Simulation summary

Compound & Symmetry & Case & Method & Remark & Result \\
\hline
monoclinic O2Zr & No. 14 & Zr-site Ba (Ba_Zr), net magnetization 2 μB (q = +2), 1 μB (q = +1) & r²SCAN & the same atoms are lower as another defect; one charge would lose its carrier to a band; such values missed their lab check & effective vibrational energy ħΩ of the charge +2 state along the +2/+1 configuration coordinate 27 meV; Franck–Condon shift dFC in charge state +1, from the geometry of charge state +2 0.98 eV; Huang–Rhys factor in charge state +1, starting from the geometry of charge state +2 23; effective vibrational energy ħΩ of the charge +1 state along the +2/+1 configuration coordinate 36 meV; spectral width of the emission at T = 0 K (e⁻ capture, initial q = +2) 0.46 eV \\
zinc-blende InP & F-43m & Na on In's site, net spin 0 μB at charge 0 and 1 μB at charge -1 & DD-r²SCAN & the spin is unsure; one vibration describes it poorly; such values missed their lab check & effective vibrational energy ħΩ of the charge 0 state along the 0/-1 configuration coordinate 30 meV; effective vibrational energy ħΩ of the charge -1 state along the 0/-1 configuration coordinate 24 meV \\
wurtzite GaN & P63mc & Al on Ga's site next to Li on Ga's site, net spin 3 μB at charge +1 and 2 μB at charge 0 & HSE06 & the same atoms are lower as another defect; the spin is unsure; such values missed their lab check & effective vibrational energy ħΩ of the charge +1 state along the +1/0 configuration coordinate 33 meV; Franck–Condon shift dFC in charge state 0, from the geometry of charge state +1 0.53 eV; Huang–Rhys factor in charge state 0, starting from the geometry of charge state +1 12; effective vibrational energy ħΩ of the charge 0 state along the +1/0 configuration coordinate 39 meV; spectral width of the emission at T = 0 K (e⁻ capture, initial q = +1) 0.30 eV \\
MgO & - & O interstitial (O_i), net magnetization 1 μB (q = +1), 0 μB (q = 0) & HSE06 & such values missed their lab check & effective vibrational energy ħΩ of the charge +1 state along the +1/0 configuration coordinate 47 meV; Franck–Condon shift dFC in charge state 0, from the geometry of charge state +1 1.44 eV; Huang–Rhys factor in charge state 0, starting from the geometry of charge state +1 20; effective vibrational energy ħΩ of the charge 0 state along the +1/0 configuration coordinate 68 meV; spectral width of the emission at T = 0 K (e⁻ capture, initial q = +1) 0.73 eV \\